Ga on Si's site next to Mg on Si's site in 4H-SiC [P63mc] (4H polytype, charge 0, Cs symmetry, local vibrational mode: the highest of 3, mostly of atoms other than the defect's Mg, in a phonon gap) was studied in r2SCAN (remark: its lab check passed, but had no case like this), where its change in harmonic vibrational wavenumber when magnesium-26 replaces magnesium-24 in the defect center equals -1.3 cm-1 and its ¹²C→¹³C isotope shift of the harmonic frequency for one C atom 2.10 Å from the defect's Mg equals -14.0 cm-1.

the reaction Ir(cod)(Cp)* → Ir(cod)* + (Cp)* on Ir(211) precovered with 7.7 NH per nm² (1.82 nm² cell, cod: 1,5-cyclooctadiene) was studied in harmonic transition-state theory on optB88-vdW//rev-vdW-DF2 (remark: the same calculation in rev-vdW-DF2 missed its lab check on clean surfaces' barriers; a lower path may have been missed; DFT didn't follow the whole path; may be too fast, as any rise to the separated fragments isn't counted), where its log10 of the reactive sticking probability at 300 °C, assuming no blocking by the layer equals -11.6.

The indium–silicon complex (InGa–SiGa) in beta-Ga$_2$O$_3$ [C2/m, #12] (charge +1, at a 6-fold site of Ga and a 4-fold site of Ga, C1 symmetry, atom: the defect's Si, with 4 O as neighbours) was studied in r2SCAN, where its on-site force constant along the stiffest axis (all other atoms fixed) equals 44.7 eV/Å², its middle eigenvalue of the on-site force-constant matrix with all other atoms held fixed equals 43.2 eV/Å² and its minimum principal value of the onsite force-constant tensor Φ$_{ii}$ (all other atoms clamped) equals 37.0 eV/Å².

Within r2SCAN, a recoiling S atom in MoS2 (2H polytype, bonded to 3 Mo, 150-atom cell at 0 K, at r2SCAN+rVV10's lattice, kicked about 3° off [0001], 47° from pointing at a bonded neighbour, on a line that passes 0.2 Å from the S atom 3.1 Å ahead, one trajectory after a recoil of 32.6 eV) (remark: not checked against measurements) is found to have a trajectory maximum of E$_{pot}$ − E$_{pot}$(perfect crystal) of 24.38 eV.

Within HSE06, the silver–vacancy complex (AgZn–VO) in wurtzite ZnO [P6$_3$mc, #186] (spin magnetic moments of 1 and 0 μB in charge states +2 and +1, respectively) is found to have an E(2+/+) - E$_{VBM}$ of 0.25 eV and an E$_{CBM}$ - E(2+/+) of 2.30 eV.

Within ωB97M-V/SMD//B3LYP-D4, the first TS for cleaving the Si-N bond of Si(NH$_2$)$_3$-NH$_2$ (silicon nitride cluster) with aqueous F⁻ (no further explicit waters, etchant at 1 mol/L, associative path; at this point: Si-F forms) is found to have a WBI(Si–N_leaving) of 0.76, an intrinsic atomic orbital partial charge on the central silicon atom of 1.73 e, an IAO charge on the leaving N of -1.06 e and a Wiberg bond order of the Si–F bond being formed of 0.17.

wurtzite ZnO with Al on 4.17% of the cation sites and compensating vacancies on 2.08% of the cation sites (stress-free, one quasi-random Zn45Al2O48 cell) was studied in r2SCAN+rVV10, where its effective CN of Zn equals 4.0, its average bond distance of Zn to its bonded neighbors equals 1.965 Å, its effective CN of Al equals 4.0, its average bond distance of Al to its bonded neighbors equals 1.778 Å, its effective CN of O equals 3.9 and its average bond distance of O to its bonded neighbors equals 1.952 Å.

Within r2SCAN+rVV10 with HSE06 band edges, erbium replacing bismuth (ErBi) in tellurobismuthite (Bi$_2$Te$_3$) (remark: this method missed its lab check) is found to have a sole stable charge state of 0.00 e.

Within HSE06 on r2SCAN geometries, an O atom (bonded to 2 Ga and 1 Zn; 3.17 Å from the defect) at an O vacancy (charge 0; the missing O was bonded to 2 Ga and 1 Zn; nearest metals Ga at 1.3 Å, Zn at 1.8 Å, Ga at 2.4 Å, Ga at 2.9 Å and Zn at 3.5 Å) in amorphous ternary oxide containing gallium and zinc in a mole ratio of 5 to 1 (remark: such values missed their lab check; a learned potential made the glass) is found to have a ¹⁷O quadrupolar coupling constant C_Q of 4.93 MHz.

Within HISS, Sn on In's site near the interface of amorphous HfO2 on amorphous In3GaZn2O8 (2.4 Å into the amorphous In3GaZn2O8 from interface 2, at a site bonded to 6 O, Fermi level at the VBM of amorphous In3GaZn2O8, against grey Sn and tetragonal In) (remark: one site in one model; a hybrid's energy for a metal is a doubtful reference; not checked against measurements) is found to have a ΔE$_f$, charge state +1 of -2.96 eV.

The ligand transfer F* + BCl3 → Cl* + BFCl2, which hands Cl to a top Sn atom (originally bonded to 6 F; already with 2 Cl in place of as many F) on SnF$_4$ (001) surface (cell area 1.65 nm²) was studied in HSE06-D3(BJ)//r2SCAN+rVV10 (remark: not checked against measurements), where its initial-state adsorption energy E$_{ads}$ (negative values indicate binding) equals -0.32 eV and its final-state energy before desorption, relative to the separated reactants equals 0.38 eV.

the gas-phase ion-pair formation e⁻ + ScCl3(NMe3) → ScCl2(NMe3)⁺ + Cl⁻ + e⁻ was studied in PBE0-D3(BJ)//ωB97X-D3(BJ) (remark: not checked against measurements), where its thermochemical threshold E$_{th}$(0 K) equals 7.66 eV.

gaseous P(NH2)(NHtBu)2 (name: aminobis(tert-butylamino)phosphine) was studied in G0W0@ωB97X-D3(BJ)//ωB97X-D3(BJ), where its binding energy of occupied level 13, counted from the highest, with levels of like energy grouped equals 15.0 eV, its binding energy of occupied level 14, counted from the highest, with levels of like energy grouped equals 15.3 eV, its binding energy of occupied level 15, counted from the highest, with levels of like energy grouped equals 15.5 eV, its binding energy of occupied level 16, counted from the highest, with levels of like energy grouped equals 16.1 eV, its binding energy of occupied level 17, counted from the highest, with levels of like energy grouped equals 16.5 eV and its binding energy of occupied level 18, counted from the highest, with levels of like energy grouped equals 17.9 eV.

t-Hf$_{0.5}$Zr$_{0.5}$O$_2$ (space group P42/nmc) with uncompensated vacancies on 3.12% of the O sublattice (epitaxial constraint: polar phase (001), biaxial strain -2%, orientation of lowest energy for this phase, 1 SQS, Hf$_{16}$Zr$_{16}$O$_{62}$) was studied in r2SCAN (remark: not checked against measurements), where its theoretical band gap (counting any defect levels) equals 1.35 eV.

A C vacancy (charge 0; 3.7 Å into the 4H-SiC from the interface; nearest its centre are Si at 1.8 Å, Si at 1.9 Å and Si at 1.9 Å) in a stack of SiO2 on 4H-SiC(1-100) was studied in PBEsol on HSE06 geometries (remark: atoms' shifts narrowly missed their lab check; one small model of the interface), where its defect-induced Si 2p core-level binding-energy shift without final-state effects, for an individual atom 3.1 Å from the defect centre equals 0.00 eV, its defect-induced initial-state C 1s binding-energy shift averaged over 3 atoms 3.2 Å from the defect center (lower-valued of 2 site types at that distance) equals -0.07 eV and its change in C 1s binding energy on introducing the defect (initial-state model, single atom, higher in value of 2 kinds of site 3.2 Å from the defect centre) equals -0.01 eV.

Within ωB97M-V/SMD//B3LYP-D4 with 12 explicit outer waters, [PtI(H$_2$O)$_3$]⁺ in aqueous solution (singlet, square-planar structure) is found to have a combined IAO charge of all outer-sphere H2O molecules of 0.50 e.

Within r2SCAN ΔSCF on r2SCAN+rVV10 geometries, a surface Hf atom (bonded to 6 O and H; 1.6 Å below the adsorbate-free surface's top heavy atom; one of 2 alike) beside intact adsorbed BH3 on surface-hydroxylated m-HfO$_2$($\bar{1}$11) (2.3 OH_t and 2.3 OH_br per nm²) (θ = 0.76 nm⁻²) (remark: its lab check passed, but had no case like this; its calibration, in a metal, may not carry over; less sure for a transition metal in a compound) is found to have a Hf 4f7/2 core ionization energy (relative to the vacuum level of the surface with no adsorbate, calibrated using one experimental peak) of 21.58 eV.

Within r2SCAN, an O atom (bonded to 3 In and 1 Ga at 2.07 to 2.19 Å) in amorphous ternary oxide containing indium and gallium in a mole ratio of 1 to 1 (no defects, quench #8) (remark: such values missed their lab check; a learned potential made the glass) is found to have a ¹⁷O quadrupolar coupling constant C_Q of 1.78 MHz and an EFG asymmetry parameter η of 0.76.

cleavage of SiH$_2$Cl$_2$* into SiHCl$_2$* + H* on a NiSi$_2$(111) slab terminated by Si and pre-covered by 1.7 PF$_3$ per nm² (A = 1.15 nm²) was studied in rev-vdW-DF2 (remark: this method missed its lab check on clean surfaces' barriers), where its transition-state level on the energy profile, with the gas-phase reactant as zero equals 0.07 eV and its transition-state energy relative to that on the clean surface, both referenced to the gas phase equals -0.07 eV.

Mo(cyclo[C(CH2)CHCHCHCHCH])(PhMe) adsorbed on Mo(110) precovered with 9.1 O per nm² (A = 1.75 nm²) was studied in RPBE//rev-vdW-DF2 (remark: the same calculation in rev-vdW-DF2 missed its lab check on clean surfaces), where its formation energy, ΔE$_{form}$, using solid Mo, CH$_4$ gas and H$_2$ gas as references equals 17.84 eV.

Within r2SCAN, a V_O filled by one H in amorphous In-W-O, In:W = 5:1 (averaged across sites) (remark: a learned potential made the glass; not checked against measurements; in r2SCAN it would probably ionise first at some sites) is found to have a min. single-hop energy barrier for hydroxyl formation from H bound to metal, charge state +1 of 1.13 eV and a lowest barrier for a single H hop between metal atoms, charge state +1 of 1.22 eV.

OH adsorbed on bare WC(0001), ending in W (coverage 1.14 per nm², intact) was studied in r2SCAN+rVV10 (remark: at best metastable, as a reacted form is lower in r2SCAN+rVV10), where its deformation energy of the surface equals 0.08 eV, its adsorbate strain energy (distortion/interaction analysis) equals 0.01 eV, its interaction energy of the strained adsorbate and surface in the distortion/interaction analysis equals -4.96 eV, its non-local dispersion part of the adsorption energy equals -0.16 eV, its ΔE$_{ZPE}$ on adsorption equals 0.15 eV and its maximum adsorbate vibrational wavenumber (harmonic approximation) equals 3795 cm-1.

Within r2SCAN, rhombohedral GeTe [R3m, #160] (polar rhombohedral, shear system (0001)[$\bar{1}$2$\bar{1}$0], other five stress components relaxed) (remark: on a k-mesh that may miss the band edges; past the peak, where the crystal may have given way) is found to have a theoretical bandgap under a shear strain of 6.1% of 0.57 eV.

the gas-phase reaction MoO2(acac)2 + SiH(NH2)3 → MoH(O)(OSi(NH2)3)(acac)2 (second reactant: a molecular model of a hydride on nitride; surface modeled: silicon nitride; acac: acetylacetonate) was studied in ωB97X-D3(BJ) (remark: a species has a lower, rearranged form), where its q(Mo) (Hirshfeld, product) equals 0.85 e and its q(Si) (Hirshfeld, product) equals 0.45 e.

Within RPBE on rescaled r2SCAN geometries, the V_N–C complex in orthorhombic MoN [Pnma, #62] (C–Mo coordination number 6, E$_f$(V_N) included, reference states: diamond and elemental N) (remark: not checked against measurements; the defect's cell may have distorted, which slightly raises its energy) is found to have a dissolution energy neglecting zero-point vibrations of 0.46 eV.

Within LAK on r2SCAN geometries, an H atom (neighbours In at 1.92 Å (which has 5 O), In at 2.04 Å (5 O); nearest O at 2.55 and 2.70 Å) at interstitial H (charge -1; as H on metal; nearest metals In at 1.9 Å, In at 2.0 Å, Zn at 2.8 Å, In at 2.9 Å and Zn at 3.1 Å) in amorphous ternary oxide containing indium and zinc in a mole ratio of 1 to 2 (remark: such values missed their lab check, which had only other elements; a learned potential made the glass; usually not the lowest form at this charge; the sign means little, as η is near 1) is found to have a ²H quadrupole coupling constant C_Q of -0.030 MHz and an EFG asymmetry parameter η of 0.96.

Within r2SCAN, Ru on Ga's site in CuAu-I ordered InGaAs2 [P-4m2] (net spin 0 μB at charge +1 and 1 μB at charge 0) (remark: one charge would lose its carrier to a band; such energies were too low in their lab check) is found to have a vertical defect-to-conduction-band transition energy, initial charge 0 of 0.08 eV and a vertical optical emission energy, defect to valence band, charge 0 before capture of 0.22 eV.

The V_Ti–Cl complex in tetragonal AlTiN$_2$ [I4$_1$/amd, #141] (Cl next to 6 N, 3 Ti and 1 Al, with one Al shifted from its own site onto an Ti site) was studied in r2SCAN (remark: not checked against measurements; the small cell strains the interstitial, raising its energy; the lone vacancy reconstructs, with one Al atom moved from its own site to a site of Ti), where its E$_b$ of interstitial Cl to the vacancy (no ZPE, E$_b$ > 0 for attraction) equals 1.69 eV and its interstitial Cl–vacancy binding energy including zero-point energy (positive = attractive) equals 1.68 eV.

Within HSE06 (partly with r2SCAN force constants) + T-matrix and Boltzmann transport, a substitutional selenium impurity (SeSi) in c-Si (charge state 0, defect concentration 1×10²⁰ cm⁻³, T = 300 K, within the RTA) (remark: the same calculation in r2SCAN missed its lab check; rough, as its electronic state depends on the k-points; the force constants are rough) is found to have a 50% accumulation frequency of the lattice thermal conductivity of 1.3 THz and a MFP at the 50% point of the phonon thermal conductivity accumulation function of 2000 nm.

A zirconium monovacancy (VZr) in zircon (ZrSiO$_4$) (spin magnetic moments of 0 and 1 μB in charge states 0 and -1, respectively, metastable in charge state -1) was studied in r2SCAN (remark: the spin is unsure; a lower electronic state was found; one charge is never the lowest (negative U); the carrier changes its orbital on the way; such barriers missed their lab check, and real ones can be far lower), where its classical h⁺ capture barrier (CCD curve crossing, q$_{initial}$ = -1) equals 0.01 eV.

The etch step (*Ge)2(*GeH)Ge• + CH3F(g) → (*Ge)2(*GeH)GeF + CH3(g) (the dangling bond taking F from CH3F) on Ge(100)-2×1 with the dangling bond of every dimer atom saturated by one H (in-plane cell area of 1.28 nm²) was studied in r2SCAN+rVV10 (remark: its k-points omit Γ, so the gap may be too wide), where its vacuum-referenced energy of the slab's lowest unoccupied state after reaction and desorption of any volatile product equals -3.83 eV.

Carbon in an interstitial position (C$_{\mathrm{i}}$) in cubic ordered ZnSe$_{0.25}$S$_{0.75}$ [P$\bar{4}$3m, #215] (ordered alloy) was studied in DD-RSH-CAM, where its distance between C and its nearest neighbor S in the -2 charge state equals 1.77 Å.